{"formula": "Cs6Na2Pb7Sb", "sg": "Cm", "case": "middle pair", "xc": "r2SCAN+rVV10", "remark": "doubtful", "binding energy E_b of the defect pair (negative for attraction) [eV]": 0.023}
{"formula": "WMo4Se10", "sg": "Cm", "xc": "HSEsol", "remark": "doubtful", "electron band mass [m0]": 0.56}
{"formula": "Sc3Ir2In3", "sg": "P-62m, #189", "case": "(10-10) face, 19.2 Å film", "xc": "DFT-r2SCAN", "average distance from each atom to its closest neighbor [angstrom]": 2.765, "film thickness t from the outermost nuclear positions [angstrom]": 18.03, "shortest interatomic distance d_min [angstrom]": 2.568}
{"formula": "Ir2Ni3Cu3Al8", "sg": "P4mm", "xc": "DFT-r2SCAN", "cell parameter a [angstrom]": 4.133, "lattice parameter c [angstrom]": 11.88}
{"formula": "Cu2MnSiS4", "sg": "I-42m", "case": "(100) surface, 5.3 Å film", "xc": "DFT-r2SCAN", "EA [eV]": 3.69}
{"formula": "Ni3P", "case": "thin (001)-oriented layer, about 10 Å thick", "xc": "DFT-PBEsol", "computed E_g [eV]": 0.00}
{"formula": "Ca3Ir2Ge4", "sg": "C2/m, #12", "xc": "DFT-PBEsol", "computed E_g [eV]": 0.00}
{"formula": "AuSb3Se3", "sg": "P21/m", "case": "Bi substituting for Sb (next to 2 Au and 3 Se), 1 in 12", "xc": "DFT-HSE06", "density of states within about 0.4 eV of the Fermi energy [states/eV per atom]": 0.279}